PtPdSe2S2 (space group P21/c); DFT (LDA); formation enthalpy -0.34 eV/atom
B20 PtAl (space group P213); WC (remark: doubtful: it includes the strain energy of another functional's geometry); formation enthalpy -1.04 eV/atom; vs measured: formation enthalpy = -47.95 kcal/mol (298 K)
B6AsP2Sb3 (space group P31m); SevenNet-l3i5 (machine-learned potential); formation enthalpy 0.13 eV/atom
ordered Zr0.5Ti0.5O2 (space group Pmma); PW91 (remark: doubtful: it includes the strain energy of another functional's geometry); formation enthalpy -3.31 eV/atom; vs measured: ZrTiO4 (Pbcn): formation enthalpy = -2024.1 kJ/mol, or -3.4964 eV/atom (298 K)
CaCo2O4 (space group Cmcm); r2SCAN+rVV10; formation enthalpy -1.86 eV/atom
ordered Sn0.375Ge0.625 (space group R3); SevenNet-0 (machine-learned potential); formation enthalpy 0.12 eV/atom
Ag3Cd3Sn2 (space group Pmm2); rSCAN (remark: doubtful: it includes the strain energy of another functional's geometry); formation enthalpy 0.08 eV/atom
MnCoGe2 (space group P6/mmm); DFT (r2SCAN) (remark: doubtful: it includes the strain energy of another functional's geometry); formation enthalpy -0.07 eV/atom